Computed values

Calculations on Ir-193 Moessbauer spectrometry of V12IrSn3 (Pmmm) with r²SCAN yield an Ir Mössbauer isomer shift with respect to iridium metal of 2.18 mm/s.
With r²SCAN, we obtain for Ni2Pt8Ge (C2/m) a magnetic moment at the Ni site of 1.10 μ_B.
Calculations on TlCaBiCl6 (P-31c) with r2SCAN shifted to the HSE06 gap+SOC yield an optical absorption edge at 1 μm⁻¹ (direct transitions only) of 3.24 eV, a calculated optical absorption onset relative to E_g of 0.02 eV, an optical absorption edge at 10 μm⁻¹ (direct transitions only) of 3.67 eV, a direct absorption coefficient at 589 nm of 0.00 per μm and a theoretical maximum power conversion efficiency of a 0.5 μm thick solar cell from direct absorption of 2.5 %.
With r²SCAN, we obtain for La2Ir5Ga2 (R-3m) a spectral extent of optical hyperbolicity of 0.00 eV and a ⟨ε_2^inter⟩ (800–2500 nm) of 58.
Calculations on HfTa4Nb3 (P4/mmm) with r²SCAN yield a minimum Ta–Nb interatomic distance of 2.84 Å and a minimum Hf–Ta interatomic distance of 2.93 Å.
With r2SCAN+rVV10, we obtain for C6H14Cl6N2Pt (R-3m) a calculated minimum vertical gap between the valence and conduction bands of 2.24 eV and a calculated SOC-corrected band gap of 2.09 eV.
Calculations on Ti5Fe4Co (P4/mmm) with r²SCAN yield an atomic volume of 12.9 Å^3/atom.
Calculations on Cu2NpCl6 (P21/c) with r2SCAN+rVV10 yield an energy above hull (E_hull) of 23 meV/atom, a cohesive energy per atom of 3.86 eV atom⁻¹, a calculated density of 4.45 g/cm3 and a formation energy E_f calculated with spin–orbit coupling (SOC) of -1.512 eV atom⁻¹.
Calculations on Pb2FeO2BrCl (Cm) with r2SCAN+U+rVV10 yield an in-plane electron effective mass of 0.35 m_e, an electron effective mass for density of states calculations of 0.73 m_e, an effective DOS N_c (T = 300 K) of 1.6e+19 cm⁻³, an energy of the next same-spin conduction band above the lowest conduction band of 0.58 eV, a hole eff. mass of 20 m_e and an in-plane hole mass of 13 m_e.
With r²SCAN, we obtain for CrNi4Zn3 (P4/mmm) a Cr 3d PDOS at E_F (states/eV/Cr atom) of 1.03, a Ni 3d PDOS at E_F (states/eV/Ni atom) of 0.63 and a Zn 3d PDOS at E_F (states/eV/Zn atom) of 0.011.
With r2SCAN+rVV10, we obtain for C6H7CdI2NO (P-1) an effective mass of electrons at an angle of 15° to [1−1−1] of 2.7 m_e, a m_n* at 22° to the bc-plane normal of 3.1 m_e and an effective mass of electrons at an angle of 8° to [01−1] of 13 m_e.
With r2SCAN+rVV10, we obtain for TcC5O5Br (Pnma) a ⟨V_Bader⟩(Tc) of 12.9 Å^3, a ⟨V_Bader⟩(C) of 10.0 Å^3, a ⟨V_Bader⟩(O) of 19.1 Å^3 and a ⟨V_Bader⟩(Br) of 37.3 Å^3.
Calculations on CoV3Sb2(PO4)6 (P1) with r2SCAN+U yield an abs(m_spin) on Co (SOC) of 2.56 μ_B and a net spin moment with SOC of 8.00 μB per formula unit.
With r²SCAN, we obtain for Zr2ZnP (P21/m) an ε″ (interband, 0.5 eV) of 33, an ε″ (interband, 0.75 eV) of 28, an ε″ (interband, 1 eV) of 22, an ε″ (interband, 1.25 eV) of 23, an ε″ (interband, 1.5 eV) of 21 and an ε″ (interband, 2 eV) of 16.
With r²SCAN, we obtain for Sr2(SO3)(SO4) (Cm) a pressure coefficient of the band gap dE_g/dP of 52.4 meV/GPa, a calculated dE_g/d ln V of -1.88 eV, a calculated V(∂E_g^dir/∂V) of -2.21 eV and a bulk modulus of 35.9 GPa.
Calculations on RaZnPH (P3m1) with r²SCAN yield a calculated smallest same-k valence-to-conduction gap with SOC of 1.85 eV.
Calculations on AgRhTeO6 (P-31c) with r²SCAN yield a Néel temperature of 76 K, a T_MF of 91 K, a Weiss constant θ of -25 K, a spin-wave bandwidth of 50 meV, a speed of the fastest magnons of 17 km/s and a minimum magnon velocity v_min of 10 km/s.
Calculations on ThTe (Pm-3m) with r2SCAN+rVV10 yield an elastic stiffness constant C11 of 174 GPa, an elastic stiffness constant C12 of 48.9 GPa and an elastic stiffness constant C44 of 54.1 GPa.
Calculations on Na2YNpTe4 (P2/m) with r2SCAN+rVV10 yield a principal EFG component V_zz at the Y site of -0.23 ×10²¹ V/m² and a (V_xx − V_yy)/V_zz at the Y site of 0.71.
With r²SCAN, we obtain for Au4Sn3Sb (I4/mmm) an E_f of -0.07 eV atom⁻¹.
Calculations on sodium hydride (NaH) (Pm-3m) with r²SCAN yield a minimum Na–H interatomic distance of 2.54 Å.
Calculations on CsKCl2F2 (I4mm) with r²SCAN yield an energy above hull (E_hull) of 23 meV/atom, a cohesive energy per atom of 2.97 eV atom⁻¹ and a calculated density of 3.02 g/cm3.
With r²SCAN, we obtain for Y3Ru2Sn7 (Cmmm) a free-carrier plasma energy without interband screening of 3.34 eV, a minimum unscreened ħω_p over polarizations of 2.26 eV, a lowest bulk plasmon energy of 14.39 eV, an absorptance averaged over the solar spectrum in the opaque limit of 44 %, a visible light transmittance of a 10 nm film of 24 % and a spectral extent of optical hyperbolicity of 0.00 eV.
With r²SCAN, we obtain for Rh5Zn4In (P4/mmm) an E_f of -0.46 eV atom⁻¹.
With r²SCAN, we obtain for Ac3CmZr4O14 (R-3m) a mean Bader charge on actinium atoms of 2.28 e, a Bader partial charge averaged over Cm sites of 2.15 e, a mean Bader charge on zirconium atoms of 2.69 e and a mean Bader charge on oxygen atoms of -1.41 e.
Calculations on LaMg2Pt (Cmcm) with r²SCAN yield a ⟨V_Bader⟩(La) of 26.1 Å^3, a ⟨V_Bader⟩(Mg) of 12.2 Å^3 and a ⟨V_Bader⟩(Pt) of 43.3 Å^3.
With r2SCAN+rVV10, we obtain for RbGaSnTe3 (Cmcm) an ε″ (interband, 3 eV) of 9.6 and an ε″ (interband, 5 eV) of 9.1.
Calculations on CoTa2Se5 (Cmcm) with r2SCAN+rVV10 yield a Fermi-level density of states g(E_F) in the presence of SOC of 0.23 per eV per atom.
Calculations on Rb4KHg3F12 (Im-3m) with r²SCAN (remark: metallic, and in good metals electrons carry most of the heat) yield a Pugh's ratio B/G of 4.15, a longitudinal sound velocity of 3.38 km/s, a shear-wave speed c_s of 1.45 km/s, a mean sound velocity v_m of 1.63 km/s, a characteristic Debye temperature Θ of 182 K and an amorphous limit of the lattice thermal conductivity of 0.49 W/(m K).
Calculations on MgCoSi2O6 orthopyroxene with r2SCAN+U yield a net spin moment of 0.00 Bohr magnetons per atom.
Calculations on Ba2Pt4In3 (Cmce) with r²SCAN yield a ⟨V_Bader⟩(Ba) of 23.9 Å^3, a ⟨V_Bader⟩(Pt) of 25.3 Å^3 and a ⟨V_Bader⟩(In) of 19.0 Å^3.
With r2SCAN+rVV10, we obtain for La4RhIrSe2 (P2/m) an elastic stiffness constant C46 of 11.7 GPa.